formula & symmetry & system & functional & remark & result \\
\hline
Si(111) covered by 1 ML H (one per top Si atom) & - & etch step (*Si)SiH3 + HCl(g) → *SiH + SiH3Cl(g) (HCl breaking the last Si-Si back bond), lateral cell area of 1.15 nm² & rev-vdW-DF2//r2SCAN+rVV10 & not checked against measurements & adsorption energy before reaction (negative if bound) -0.13 eV; reaction energy (from the separated reactants to the separated products) -0.53 eV; reaction energy (from the separated reactants to the adsorbed products, before desorption) -0.72 eV; desorption energy of the gaseous product 0.19 eV \\
methylated amorphous SiO2 (a model of SiOCH), with 2.8 Si-CH3 and 1.4 OH per nm² & - & reaction PH2(tBu) → C4H10P* + H* (by P-H scission, with the H going to the surface's O, opening one of the surface's Si-O bonds; PH2(tBu) = (tert-butyl)phosphine), 1.45 nm² cell, gas at 10 Pa & transition-state theory on ωB97M-V//r2SCAN+rVV10 & r2SCAN+rVV10 missed its lab check on sticking probabilities; one patch of a glass that a learned potential made; the product can fall back, so it assumes a further step that takes 1 s; the slab may have a lower form; with estimated vibrations & log10 of the net rate per site in s⁻¹, ignoring competing reactions (150 °C) -34.2; log10 of the net rate per site in s⁻¹, ignoring competing reactions (250 °C) -30.5; log10 of the net rate per site in s⁻¹, ignoring competing reactions (350 °C) -27.9; log10 of the net rate per site in s⁻¹, ignoring competing reactions (450 °C) -26.0 \\
SiO2 on Si(111) & - & mean line of the regular Si atoms inside the amorphous SiO2 in a stack & PBEsol ΔSCF on HSE06 geometries & one small model of the interface; the frozen core made Si's shifts 12% too large in test molecules; includes this model's interface dipole & core-level Si 2p binding-energy shift (relative to the mean line inside the Si) 3.58 eV \\
theta-aluminum oxide & - & magnesium incorporated on the aluminum sublattice, ground-state structure at each charge state q & HSEsol & the supercell may bias an open shell's anisotropy; not checked against measurements & lowest principal value of the elastic dipole (positive if it expands the crystal) (charge 0) 4.7 eV; middle principal value of the elastic dipole (positive if it expands the crystal) (charge 0) 8.8 eV; highest principal value of the elastic dipole (positive if it expands the crystal) (charge 0) 9.2 eV \\
gas-phase dissociative electron attachment e⁻ + c-C3F6O → C3F5O (SMILES FC(F)(F)[C]1OC1(F)F) + F⁻ & - & parent molecule: hexafluoropropylene oxide & CCSD(T)//ωB97X-D3(BJ) & not checked against measurements & thermochemical threshold energy at 0 K 1.71 eV \\
fluorinated wurtzite ZnO(10-10), with 11.9 F per nm² & - & reaction Zn(acnac)* + F* → Zn vacancy + ZnF(acnac)(g) (acnac = 4-iminopent-2-en-2-olate) at a top Zn atom (originally bonded to 4 F and 1 O), 1.34 nm² cell & HSE06-D3(BJ)//r2SCAN+rVV10 & not checked against measurements; the surface is metastable, as it has a lower form & desorption energy of the etch product 2.52 eV \\
Y3Cu4Sn4 & Immm & structure optimized with r2SCAN, axes chosen so that c > b > a & r2SCAN + spin-orbit coupling & - & ballistic conductance per area (across the (111) plane) 0.257 ×10¹⁵ S/m² \\
boron arsenide & F-43m & under (111)[-1-12] shear, all other stress components relaxed & DFT (PBEsol) & - & true shear stress (at 1.4% shear strain) 1.64 GPa; true shear stress (at 3.5% shear strain) 4.19 GPa; true shear stress (at 7% shear strain) 8.65 GPa; true shear stress (at 10.5% shear strain) 13.3 GPa; true shear stress (at 14% shear strain) 17.8 GPa; true shear stress (at 17.5% shear strain) 22.1 GPa \\
clean MgO(100) & - & recoil ejection of O from the surface, one trajectory with 11.16 eV imparted along the outward normal to the topmost atom, O, held to the surface by 5 O-Mg bonds, 1.41 nm² surface cell at 0 K & r2SCAN molecular dynamics & - & rise of the O (at 49.08 fs) 3.55 Å; rise of the O (at 60.08 fs) 4.00 Å \\
the reaction Mo((CH3)3CN)2(CH3)Cl* + H* → Mo((CH3)3CN)2Cl* + CH4* on Mo(110) & - & - & rev-vdW-DF2 & this method missed its lab check; a ligand is bound by another atom than usual; further bonds break past the saddle & activation barrier from the separately adsorbed reactants 1.10 eV \\
F-43m 3C-SiC with 1.56% Te occupancy of the C site (7.6×10²⁰ cm⁻³) & - & without spin-orbit coupling, periodic arrangement of neutral dopant atoms, undoped bulk r2SCAN cell dimensions & HSE06 on r2SCAN geometries & not checked against measurements & band velocity relative to the undoped band's (corrected for the array's band folding, at the Fermi surface) 1.02; spectral weight kept by the unfolded band (at the Fermi surface) 74 %; share of the band on Te (at the Fermi surface) 3.9 %; share of the band on the replaced atom before doping (at the Fermi surface) 0.4 % \\
initially bare RuAl(110), after adsorbing 16.0 Br per nm² & - & removal of one surface atom as AlBr3(g), 1.00 nm² cell & r2SCAN+rVV10 & not checked against measurements; a rebuilt layer, which a real surface needn't reach; an upper bound; r2SCAN+rVV10's magnetism here may be an artefact & removal energy (at the easiest site found, with any ligands taken from the surface) 0.84 eV \\